DFT results

crystal, symmetry, theory, ΔH_f [eV/atom]
NaSmP2S6, P21/c, SCAN, -1.1